DFT results

1. α-cristobalite SiO2(101) with 4.9 single silanols per nm², C atom (in C4H13N2O3Si; bonded to 2 H, N and O) of the adsorbed product of the step O-SiH(NMe2)2* + O3 → O-SiH(NMe2)(NMeCH2-OOOH)* (earlier: SiH(NMe2)3 binds at O-H and loses NMe2 as HNMe2), coverage 0.61 per nm²: r2SCAN+rVV10 (remark: the product may have lower forms) bond length C-H 1.09 Å, bond length C-N 1.42 Å, bond length C-O 1.46 Å, height above the adsorbate-free surface's top heavy atom 2.6 Å